First-principles data

We ran harmonic transition-state theory on RPBE//rev-vdW-DF2 on the reaction MoOCl* → MoCl* + O* on Mo(111) and found that its log10 of the forward rate constant in s⁻¹ (200 °C) is 5.3, its log10 of the forward rate constant in s⁻¹ (300 °C) is 6.7, its log10 of the forward rate constant in s⁻¹ (400 °C) is 7.6 and its log10 of the backward rate constant in s⁻¹ (300 °C, per site at unit coverages) is 8.3.
We ran harmonic transition-state theory on optB88-vdW//rev-vdW-DF2 on c-[CCCHCHCHCH]* + O* → c-[CCCCHCHCH]* + OH* on Ir(211) (remark: the same calculation in rev-vdW-DF2 missed its lab check on barriers; the barrier may be too low, as DFT didn't follow the whole path) and found that its log10 of the forward rate constant in s⁻¹ (200 °C, per site at unit coverages) is -5.1, its log10 of the forward rate constant in s⁻¹ (300 °C, per site at unit coverages) is -1.9, its log10 of the forward rate constant in s⁻¹ (400 °C, per site at unit coverages) is 0.3 and its log10 of the backward rate constant in s⁻¹ (300 °C, per site at unit coverages) is -1.6.
When the H-transfer step from adsorbed CH$_2$ to the Cu(111) surface, CH$_2$* → CH* + H* is calculated with harmonic transition-state theory on rev-vdW-DF2 (remark: this method missed its lab check on barriers), the log10 of the forward rate constant in s⁻¹ (200 °C) is 3.5, the log10 of the forward rate constant in s⁻¹ (300 °C) is 5.1, the log10 of the forward rate constant in s⁻¹ (400 °C) is 6.2 and the log10 of the backward rate constant in s⁻¹ (300 °C, per site at unit coverages) is 8.7.
We ran harmonic transition-state theory on optB88-vdW//rev-vdW-DF2 on Si$_2$Cl$_6$(ads) → 2 SiCl$_3$(ads) on CoSi$_2$(111) with Si termination (remark: the same calculation in rev-vdW-DF2 missed its lab check on barriers; only an estimate, as no saddle converged) and found that its log10 of the forward rate constant in s⁻¹ (200 °C) is -3.9, its log10 of the forward rate constant in s⁻¹ (300 °C) is -1.0, its log10 of the forward rate constant in s⁻¹ (400 °C) is 1.1, its log10 of the backward rate constant in s⁻¹ (300 °C, per site at unit coverages) is -14.2 and its log10 of the reaction probability per collision from the gas (300 °C) is -12.7.